We ran r²SCAN on the neutral V_Hf defect in Al3CoHf2 (space group P6_3/mmc, #194) (36-atom simulation cell) (remark: doubtful) and found that its total magnetization of the cell is 8.187 Bohr magnetons.
When the S_O defect (4-fold site) in Ba2CuO6U (space group I4/m, #87) (substituted fraction x = 1/18) is calculated with PBEsol+U (remark: doubtful), the total magnetization of the cell is 3 Bohr magnetons.
When the Be_Co defect in L12-ordered CoPt3 (substituted fraction x = 1/8) is calculated with r²SCAN (remark: doubtful), the total magnetization of the cell is 19.63 Bohr magnetons.
We ran r²SCAN on Te substituting for Ti in ilmenite NiTiO3 (space group R-3) (1 in 8) (remark: not the ground state) and found that its total magnetization of the cell is 16 Bohr magnetons and its maximum local spin moment is 1.657 Bohr magnetons.
We ran WC on the Ga_Si defect in titanium orthosilicate (space group F-43m, #216) (substituted fraction x = 1/4) and found that its total magnetization of the cell is 0.921 Bohr magnetons and its maximum local spin moment is 0.046 Bohr magnetons.
When P substituting for O in alpha-TeO2 (space group P41212) (6.25% P) is calculated with r²SCAN, the total magnetization of the cell is 1 Bohr magnetons and the maximum local spin moment is 0.476 Bohr magnetons.
We ran r²SCAN on a substitutional vanadium impurity at the Cu site in hexagonal delafossite CuO2Sc (dopant: V, 12.5%) and found that its total magnetization of the cell is 2.1 Bohr magnetons and its maximum local spin moment is 1.547 Bohr magnetons.
We ran rVV10 on the neutral H_i defect in B2O6PbRa (space group R-3, #148) (40-atom simulation cell) and found that its total magnetization of the cell is 1 Bohr magnetons and its maximum local spin moment is 0.344 Bohr magnetons.